Calculated properties

| crystal | space group | system | functional | remark | surface energy [J/m²] |
|---|---|---|---|---|---|
| YNi2Zn4 | P42/mnm, no. 136 | (001) facet, 8.0 Å thin film | MACE-MPA-0 (machine-learned potential) | - | 1.26 |
| Hf3N4 (hafnium(IV) nitride) | C2/m, no. 12 | (001) facet, 16.2 Å thin film | TM | doubtful: it includes the strain energy of another functional's geometry | 1.51 |
| LaIr2GeSi | I4mm | (100) surface, 12.4 Å film | DFT-r2SCAN | - | 1.60 |
| LiNi2Si | Fm-3m, no. 225 | (110) facet, 3.9 Å thin film | DFT-PBEsol | - | 1.33 |
| NbZnGa | P4/nmm, no. 129 | (100) facet, 9.2 Å thin film | HISS | doubtful: it includes the strain energy of another functional's geometry | 2.19 |
| FeCo4 | P-3m1, no. 164 | (0001) facet, 20.2 Å thin film | PET-OMat-S (machine-learned potential) | - | 2.09 |
| IrIn3 | Cmcm, no. 63 | (001) facet, 8.7 Å thin film | optB88-vdW | doubtful: it includes the strain energy of another functional's geometry | 0.83 |
| BaPtGe | P213, no. 198 | (001) facet, 6.7 Å thin film | DFT-PBEsol | - | 0.98 |